Computed values

Boron at the silicon position complexed with vanadium at the silicon position in 4H-carborundum in P63mc (energetically preferred configuration in each charge state) was studied in HSE06 hybrid DFT (remark: the pair may not be bound; not checked against measurements), where its defect relaxation volume in charge state -2 at EF = E_VBM equals 0.0 Å3, its relaxation volume in charge state -2 with the Fermi level at the conduction band minimum equals -0.7 Å3, its dE_f/dε_∥ ((001) biaxial strain, tension positive, charge state -2, EF = E_VBM) equals 32 meV/%, its strain sensitivity of the defect formation energy under [100] uniaxial tensile stress, signed minimum over orientations (q = -2, Fermi level at VBM) equals 12 meV/% and its upper limit over orientations of the formation energy vs. tensile strain slope, uniaxial stress along [100], charge -2, Fermi energy at the valence band edge equals 14 meV/%.